When Ni3CuZn4 (P4/mmm, #123) is calculated with r2SCAN meta-GGA, the density ρ is 8.84 g/cm³, the energy above the lowest-energy combination of other phases is 4 meV/atom, the energy of cohesion is 3.18 eV per atom and the density of states at the Fermi energy is 0.37 per eV per atom.
We ran r²SCAN, with faces that a learned potential relaxed and DFT didn't on Zr15O8 (P31m, #157) and found that its 5 nm particle formation energy from slabs optimized with a machine learning potential rather than DFT is -1.817 eV per atom.
When AsSeF (Pmn2_1, #31) is calculated with r²SCAN+rVV10, the density ρ is 4.14 g/cm³, the energy above the lowest-energy combination of other phases is 32 meV/atom and the energy of cohesion is 3.28 eV per atom.
We ran HSE06 hybrid DFT on Rh2O3 (R-3c) and found that its heat of formation is -0.88 eV per atom. Measurements on Rh2O3 (phase not stated) find a formation enthalpy of -91.5 kcal/mol, or -0.794 eV/atom (298 K).
When TlYMgS3(010) (Cmcm, #63) is calculated with r²SCAN+rVV10, the semilocal ionization energy is 5.25 eV and the χ (semilocal DFT) is 2.55 eV.
When Sr7Mn6O18(O2) (Amm2, #38) is calculated with r2SCAN meta-GGA, the magnetization M is 0.00 μB per atom.
We ran r2SCAN meta-GGA on Pd2AuAl (P4/mmm) and found that its heat of formation is -0.64 eV per atom.
When KBa2As (Cmcm, #63) is calculated with r²SCAN+rVV10, the volume per atom is 44.2 Å³/atom.
When ZnAlAsS (R3m) is calculated with HSE06 hybrid DFT, the calculated band gap E_g is 2.22 eV.
We ran rev-vdW-DF2 on Ga8AsBr8Cl7 (C2) and found that its calculated band gap E_g is 0.93 eV.
We ran r²SCAN+rVV10 on tetragonal SiS2 and found that its heat of formation is -0.75 eV per atom. In the lab, SiS2 (Ibam) shows a formation enthalpy of -250.6 kJ/mol (298 K).
When Ca3Lu2O6 (P-3m1, #164) is calculated with HSE06 hybrid DFT, the calculated band gap E_g is 5.38 eV.
When AgMg8Cd7Te16 (P1, #1) is calculated with r2SCAN meta-GGA, the G-modulus is 9 GPa and the modulus of elasticity is 25 GPa.
We ran r2SCAN meta-GGA on the (0001) surface of Ag4Cd2Al3 (P63/mmc) and found that its work function is 4.28 eV.
When AlAsO4 (Cmmm, #65) is calculated with r2SCAN meta-GGA, the G-modulus is 160 GPa and the modulus of elasticity is 391 GPa.
When WTeO6 (P-3m1, #164) is calculated with r²SCAN+U, the surface oxygen vacancy formation energy is -0.68 eV.
When ZnNi4O5 (C2/m, #12) is calculated with r²SCAN+U, the calculated band gap E_g is 2.87 eV.
When Se2S (C2, #5) is calculated with r²SCAN+rVV10, the density ρ is 4.04 g/cm³ and the energy of cohesion is 2.79 eV per atom.
We ran r²SCAN+rVV10 on Ba2Sb (I4/mmm, #139) and found that its volume per atom is 42.7 Å³/atom.
When C14 ScFe2 (P6_3/mmc, #194) is calculated with r2SCAN meta-GGA, the G-modulus is 55 GPa and the modulus of elasticity is 142 GPa.
When the (10-1) surface of MgFeSi2N4 (P21) (slab: large) is calculated with the study of adsorption in HSE06+D4 (starting from r²SCAN's structures), the energy of adsorption of CO from the D4-corrected HSE06 hybrid functional is -0.84 eV.
We ran r2SCAN meta-GGA on BiTaO4 (Pbcn) and found that its heat of formation is -2.40 eV per atom.
We ran r2SCAN meta-GGA on CoN (P42/mnm) and found that its density ρ is 5.85 g/cm³, its energy above the lowest-energy combination of other phases is 243 meV/atom, its energy of cohesion is 4.52 eV per atom and its density of states at the Fermi energy is 0.45 per eV per atom.
We ran G0W0 from r²SCAN (with r²SCAN's spin-orbit coupling added) on KBiSe2 (R-3m, #166) and found that its smallest direct bandgap in single-shot GW (G₀W₀) with spin–orbit effects is 1.72 eV and its calculated G₀W₀+SOC gap difference E_g(direct) − E_g(fundamental) is 0.30 eV.